DFT results

ordered Zr0.5Ti1.5CS (P3m1, no. 156) by r²SCAN -> 4d-projected local density of states at the Fermi level per eV per zirconium atom 0.23, 3d-projected local density of states at the Fermi level per eV per titanium atom 0.42, 2p-projected local density of states at the Fermi level per eV per carbon atom 0.024, 3p-projected local density of states at the Fermi level per eV per sulfur atom 0.028
Mg2FeNi5B2 (P4/mbm, no. 127) by r²SCAN -> 3d-projected local density of states at the Fermi level per eV per iron atom 0.57, 3d-projected local density of states at the Fermi level per eV per nickel atom 0.55, 2p-projected local density of states at the Fermi level per eV per boron atom 0.26
Ba6Pd2PtAu (R3) by r²SCAN -> 5d-projected local density of states at the Fermi level per eV per barium atom 0.68, 4d-projected local density of states at the Fermi level per eV per palladium atom 0.063, 5d-projected local density of states at the Fermi level per eV per platinum atom 0.061, 5d-projected local density of states at the Fermi level per eV per gold atom 0.022
Ag3NpF8 (I4/mmm, no. 139) by r2SCAN+U -> 4d-projected local density of states at the Fermi level per eV per silver atom 1.61, 6d-projected local density of states at the Fermi level per eV per neptunium atom 0.025, 5f-projected local density of states at the Fermi level per eV per neptunium atom 1.01, 2p-projected local density of states at the Fermi level per eV per fluorine atom 0.22
LaMgNiGa2 (Imm2, no. 44) by r²SCAN -> 5d-projected local density of states at the Fermi level per eV per lanthanum atom 0.79, 4f-projected local density of states at the Fermi level per eV per lanthanum atom 0.084, 3d-projected local density of states at the Fermi level per eV per nickel atom 0.63, 4s-projected local density of states at the Fermi level per eV per gallium atom 0.037, 4p-projected local density of states at the Fermi level per eV per gallium atom 0.43
V13Mn2 (P-1, no. 2) by r²SCAN -> 3d-projected local density of states at the Fermi level per eV per vanadium atom 1.05, 3d-projected local density of states at the Fermi level per eV per manganese atom 0.53
V4Cr3Co (Pmmm, no. 47) by r²SCAN -> 3d-projected local density of states at the Fermi level per eV per vanadium atom 0.51, 3d-projected local density of states at the Fermi level per eV per chromium atom 0.30, 3d-projected local density of states at the Fermi level per eV per cobalt atom 0.31
Sc3PtC4 (Immm, no. 71) by r²SCAN -> 3d-projected local density of states at the Fermi level per eV per scandium atom 0.25, 5d-projected local density of states at the Fermi level per eV per platinum atom 0.15, 2p-projected local density of states at the Fermi level per eV per carbon atom 0.092